Simulation summary

We ran r2SCAN+rVV10 on wurtzite GaN with 16.7% La on the cation sublattice ((0001) epitaxial film, 0% biaxial strain, alloy modeled by one Ga₄₀La₈N₄₈ SQS) (remark: this method missed its lab check) and found that its ordinary component of the high-frequency dielectric tensor, E ⊥ c is 6.21 and its ion-clamped dielectric constant parallel to c is 6.29.
When wurtzite AlN with 25% Sc on the cation sublattice ((0001) epitaxial film, +3% biaxial strain, alloy modeled by one Al₃₆Sc₁₂N₄₈ SQS) is calculated with PBEsol (remark: the same calculation in r2SCAN+rVV10 missed its lab check), the ordinary component of the high-frequency dielectric tensor, E ⊥ c is 5.28 and the ion-clamped dielectric constant parallel to c is 5.64.
We ran LDA on wurtzite ZnO with In on 12.5% of the cation sites and compensating vacancies on 6.25% of the cation sites (stress-free, one quasi-random Zn39In6O48 cell) (remark: the same calculation in r2SCAN+rVV10 missed its lab check; the gap is narrow, which makes responses unsure) and found that its ordinary component of the high-frequency dielectric tensor, E ⊥ c is 5.28 and its ion-clamped dielectric constant parallel to c is 5.24.
We ran PBEsol on wz-AlN:Ca,Si with 8.33% Ca and 8.33% Si as percentages of all cation sites ((0001) epitaxial film, 0% biaxial strain, alloy modeled by one Al₄₀Ca₄Si₄N₄₈ SQS) (remark: the same calculation in r2SCAN+rVV10 missed its lab check) and found that its ordinary component of the high-frequency dielectric tensor, E ⊥ c is 4.73 and its ion-clamped dielectric constant parallel to c is 4.94.
We ran r2SCAN+rVV10 on wurtzite AlN with In on 25% of the cation sites, with the dopants filling whole columns along c (stress-free, Al36In12N48 cell) (remark: this method missed its lab check) and found that its ordinary component of the high-frequency dielectric tensor, E ⊥ c is 4.80 and its ion-clamped dielectric constant parallel to c is 5.00.
When wz-AlN:Ca,Ge with 12.5% Ca and 12.5% Ge as percentages of all cation sites (zero external stress, random alloy modelled by one Al₃₆Ca₆Ge₆N₄₈ SQS) is calculated with r2SCAN+rVV10 (remark: this method missed its lab check), the ordinary component of the high-frequency dielectric tensor, E ⊥ c is 4.58 and the ion-clamped dielectric constant parallel to c is 4.71.
We ran r²SCAN on wurtzite AlN with 16.7% B on the cation sublattice ((0001) epitaxial film, +3% biaxial strain, alloy modeled by one Al₄₀B₈N₄₈ SQS) (remark: the same calculation in r2SCAN+rVV10 missed its lab check) and found that its ordinary component of the high-frequency dielectric tensor, E ⊥ c is 4.44 and its ion-clamped dielectric constant parallel to c is 4.50.
When wz-AlN:Ca,V with 33.3% Ca and 16.7% V as percentages of all cation sites (zero external stress, random alloy modelled by one Al₂₄Ca₁₆V₈N₄₈ SQS) is calculated with HSE06 (remark: the same calculation in r2SCAN+rVV10 missed its lab check), the ordinary component of the high-frequency dielectric tensor, E ⊥ c is 5.16 and the ion-clamped dielectric constant parallel to c is 5.01.
When wurtzite Al₀.₆₇Sc₀.₃₃N with 4.17% La on the cation sublattice (zero external stress, random alloy modelled by one Al₃₀Sc₁₆La₂N₄₈ SQS) is calculated with LDA (remark: the same calculation in r2SCAN+rVV10 missed its lab check), the ordinary component of the high-frequency dielectric tensor, E ⊥ c is 5.66 and the ion-clamped dielectric constant parallel to c is 5.88.
When wurtzite Al₀.₇₅Sc₀.₂₅N:Si with 6.25% cation-site substitution and 2.08% of cation sites vacant for charge compensation ((0001) epitaxial film, 0% biaxial strain, alloy modeled by one Al₃₂Sc₁₂Si₃N₄₈ SQS) is calculated with PBEsol (remark: the same calculation in r2SCAN+rVV10 missed its lab check), the ordinary component of the high-frequency dielectric tensor, E ⊥ c is 5.21 and the ion-clamped dielectric constant parallel to c is 5.49.
We ran LDA on wurtzite AlN:Zr with 6.25% cation-site substitution and 2.08% of cation sites vacant for charge compensation ((0001) epitaxial film, +1% biaxial strain, alloy modeled by one Al₄₄Zr₃N₄₈ SQS) (remark: the same calculation in r2SCAN+rVV10 missed its lab check) and found that its ordinary component of the high-frequency dielectric tensor, E ⊥ c is 4.77 and its ion-clamped dielectric constant parallel to c is 5.02.
When wurtzite Al₀.₈₃Sc₀.₁₇N with 4.17% In on the cation sublattice (zero external stress, random alloy modelled by one Al₃₈Sc₈In₂N₄₈ SQS) is calculated with HSE06 (remark: the same calculation in r2SCAN+rVV10 missed its lab check), the ordinary component of the high-frequency dielectric tensor, E ⊥ c is 4.53 and the ion-clamped dielectric constant parallel to c is 4.72.
When wz-GaN:Li,Si with 4.17% Li and 8.33% Si as percentages of all cation sites (zero external stress, random alloy modelled by one Ga₄₂Si₄Li₂N₄₈ SQS) is calculated with PBEsol (remark: the same calculation in r2SCAN+rVV10 missed its lab check), the ordinary component of the high-frequency dielectric tensor, E ⊥ c is 5.70 and the ion-clamped dielectric constant parallel to c is 5.88.
When wurtzite GaN with Mg on 8.33% of the cation sites and Sn on 8.33% of the cation sites (stress-free, one quasi-random Ga40Mg4Sn4N48 cell) is calculated with r2SCAN+rVV10 (remark: this method missed its lab check), the ordinary component of the high-frequency dielectric tensor, E ⊥ c is 5.55 and the ion-clamped dielectric constant parallel to c is 5.75.
When wurtzite Al₀.₈₃Sc₀.₁₇N with 12.5% Gd on the cation sublattice (zero external stress, random alloy modelled by one Al₃₄Sc₈Gd₆N₄₈ SQS) is calculated with LDA (remark: the same calculation in r2SCAN+rVV10 missed its lab check), the ordinary component of the high-frequency dielectric tensor, E ⊥ c is 5.46 and the ion-clamped dielectric constant parallel to c is 5.69.
We ran r²SCAN on wurtzite AlN with 33.3% La on the cation sublattice ((0001) epitaxial film, +1% biaxial strain, alloy modeled by one Al₃₂La₁₆N₄₈ SQS) (remark: the same calculation in r2SCAN+rVV10 missed its lab check) and found that its ordinary component of the high-frequency dielectric tensor, E ⊥ c is 5.96 and its ion-clamped dielectric constant parallel to c is 5.92.
We ran r²SCAN on wurtzite Ga0.75Sc0.25N with In on 4.17% of the cation sites (stress-free, one quasi-random Ga34Sc12In2N48 cell) (remark: the same calculation in r2SCAN+rVV10 missed its lab check) and found that its ordinary component of the high-frequency dielectric tensor, E ⊥ c is 5.72 and its ion-clamped dielectric constant parallel to c is 5.88.
When wurtzite GaN with 16.7% Sc on the cation sublattice ((0001) epitaxial film, -3% biaxial strain, alloy modeled by one Ga₄₀Sc₈N₄₈ SQS) is calculated with r2SCAN+rVV10 (remark: this method missed its lab check), the ordinary component of the high-frequency dielectric tensor, E ⊥ c is 5.46 and the ion-clamped dielectric constant parallel to c is 5.77.
When wz-AlN:Ga,Gd with 16.7% Ga and 16.7% Gd as percentages of all cation sites (zero external stress, random alloy modelled by one Al₃₂Ga₈Gd₈N₄₈ SQS) is calculated with PBEsol (remark: the same calculation in r2SCAN+rVV10 missed its lab check), the ordinary component of the high-frequency dielectric tensor, E ⊥ c is 5.52 and the ion-clamped dielectric constant parallel to c is 5.62.
We ran r2SCAN+rVV10 on wz-AlN:Mg,Ti with 16.7% Mg and 16.7% Ti as percentages of all cation sites ((0001) epitaxial film, 0% biaxial strain, alloy modeled by one Al₃₂Mg₈Ti₈N₄₈ SQS) (remark: this method missed its lab check) and found that its ordinary component of the high-frequency dielectric tensor, E ⊥ c is 4.95 and its ion-clamped dielectric constant parallel to c is 5.26.
When wz-GaN:Zn,Zr with 8.33% Zn and 8.33% Zr as percentages of all cation sites ((0001) epitaxial film, -2% biaxial strain, alloy modeled by one Ga₄₀Zn₄Zr₄N₄₈ SQS) is calculated with r²SCAN (remark: the same calculation in r2SCAN+rVV10 missed its lab check), the ordinary component of the high-frequency dielectric tensor, E ⊥ c is 5.63 and the ion-clamped dielectric constant parallel to c is 5.98.
When wurtzite Al₀.₆₇Sc₀.₃₃N with 8.33% Zn on the cation sublattice and 8.33% O on the anion sublattice (zero external stress, random alloy modelled by one Al₂₈Sc₁₆Zn₄N₄₄O₄ SQS) is calculated with PBEsol (remark: the same calculation in r2SCAN+rVV10 missed its lab check), the ordinary component of the high-frequency dielectric tensor, E ⊥ c is 5.42 and the ion-clamped dielectric constant parallel to c is 5.77.
We ran r2SCAN+rVV10 on wz-AlN:Mg,Si with 16.7% Mg and 16.7% Si as percentages of all cation sites ((0001) epitaxial film, -1% biaxial strain, alloy modeled by one Al₃₂Mg₈Si₈N₄₈ SQS) (remark: this method missed its lab check) and found that its ordinary component of the high-frequency dielectric tensor, E ⊥ c is 4.21 and its ion-clamped dielectric constant parallel to c is 4.42.
When wurtzite AlN with La on 16.7% of the cation sites ((0001) film at -2% biaxial strain, one quasi-random Al40La8N48 cell) is calculated with LDA (remark: the same calculation in r2SCAN+rVV10 missed its lab check), the ordinary component of the high-frequency dielectric tensor, E ⊥ c is 5.58 and the ion-clamped dielectric constant parallel to c is 5.76.